With DFT (r2SCAN), we obtain for MnAl [P4/mmm] a total magnetic moment per atom of 1.33 μB per atom. Calculations on hexagonal NaScSe2 (sodium scandium selenide) [No. 194] (on the lattice of NaScS2) with PET-OMAD-S (machine-learned potential) yield a c44 of 35.09 GPa, a Poisson's ratio (Hill) of 0.324, a longitudinal wave speed c_L in a polycrystal of 5.011 km s⁻¹, a S-wave velocity of the polycrystalline material of 2.558 km s⁻¹ and a Debye temperature from elastic constants of 315.0 K. Calculations on hexagonal Mg4CuPdGe2 (magnesium copper palladium germanide) [No. 187] (+1% uniaxial strain along [1-100]) with DFT (r2SCAN) yield a mean atomic volume of 17.7 Å^3/atom. With DFT (PBEsol), we obtain for orthorhombic GdY2Zn6Al6 intermetallic [No. 69] a lattice parameter a of 5.732 Å, a unit-cell parameter b of 10.88 Å, a lattice constant c of 17.22 Å, a crystallographic density D_x of 5.497 g/cm^3 and a mean nearest-neighbour distance of 2.582 Å. With DFT (PBEsol), we obtain for Zr5Sb4 [P63/mcm] (-2% biaxial strain in the (11-20) plane) a mean atomic volume of 21.1 Å^3/atom. With TPSS, we obtain for hexagonal Mg6MnAs2 (magnesium manganese arsenide) [No. 189] (-0.75% uniaxial strain along [0001]) a total magnetic moment per atom of 0.42 μB per atom. With DFT (r2SCAN), we obtain for tetragonal Ti3MoAl2 intermetallic [No. 123] (at 2 GPa) a mean atomic volume of 15.8 Å^3/atom. Calculations on monoclinic Cd2Zr3O8 (cadmium zirconium oxide) [No. 12] with hybrid DFT (HSE06) yield a theoretical min. direct gap of 4.960 eV. With MACE-MPA-0 (machine-learned potential), we obtain for rhombohedral AgCSe3 [No. 167] (remark: doubtful: it relaxed to a cell whose proportions differ from the given one's by over 8%) a c11 of 40.07 GPa, a c12 of 35.67 GPa, a c13 of 24.66 GPa, a c33 of 32.84 GPa and a c44 of 3.22 GPa. Calculations on monoclinic Al2Ga2AgCu3Te8 [No. 5] (+1.6% biaxial strain in the (001) plane, other dimensions held) with hybrid DFT (HSE06) yield a mean nearest-neighbour distance of 2.651 Å, a shortest Te–neighbor distance in the first coordination shell of 2.619 Å and a distance from tellurium to the furthest atom in its first coordination sphere of 2.778 Å. Calculations on cubic ordered Mg0.5Zn0.5Pt3 [No. 225] with r2SCAN+SOC yield a DOS near E_F (about ±0.2 eV) of 0.867 states/eV per atom. With DFT (r2SCAN), we obtain for orthorhombic MoRu5 intermetallic [No. 65] (+2% biaxial strain in the (001) plane, other dimensions held) a DOS near E_F (about ±0.2 eV) of 1.113 states/eV per atom, an energy relative to the unstrained structure of 22.75 meV per atom and an avg. in-plane stress (+ = tension) of 12.80 GPa.